We ran PBE0-D3(BJ)//ωB97X-D3(BJ) on the gas-phase dissociative electron attachment e⁻ + Hf(tBu)(OMe)3 → Hf(tBu)(OMe)2⁻ + OCH3 (remark: not checked against measurements) and found that its thermodynamic energy threshold E_thr at 0 K is 4.89 eV.
When the electron-induced dipolar dissociation of gaseous CHCl2Br into Cl⁻ and CHClBr⁺ is calculated with r2SCAN-D4//ωB97X-D3(BJ) (remark: not checked against measurements), the thermodynamic energy threshold E_thr at 0 K is 7.65 eV.